tetragonal Ti<sub>2</sub>Ba<sub>3</sub>S<sub>6</sub> (space group I4/mmm, tetragonal), +1% (001) biaxial strain / rev-vdW-DF2 / average DOS within approximately ±0.4 eV of the Fermi level: 0.643 states/eV per atom / electron spin polarization in an energy window around E<sub>F</sub>: 14.31 % / highest spin moment of any atom: 0.178 μ_B